Simulation summary

PBEsol run on W self-diffusion along the Σ9 (114)[1-10] symmetric tilt grain boundary in bcc W (remark: the same calculation in r2SCAN missed its lab check) finished: tungsten vacancy formation energy = 2.05 eV, formation energy of the W self-interstitial atom (SIA) = 1.89 eV